Simulation summary

cubic SrTiO3 was studied in r²SCAN, where its B0 equals 189 GPa. Experimentally, it has a bulk modulus of 178.7 GPa (perovskite, isothermal).

Within r²SCAN, Hf2N2Te in #194 is found to have a formation energy per atom of -1.63 eV per atom.

Within r²SCAN, PbScS2 in #166 is found to have a formation energy per atom of -1.46 eV per atom.

The (101) surface plane of VNi14Si in #123 was studied in r²SCAN (remark: on the VNi7 side of (101), with the saddle 0.31 eV below the gas), where its r2SCAN activation energy for NH3 dissociation from the gas phase equals 0.00 eV.